Formula	Symmetry	Theory	Calculated energy gap [eV]
cubic ordered Hf0.5Zr0.5Cr2	F-43m	AM05	0.00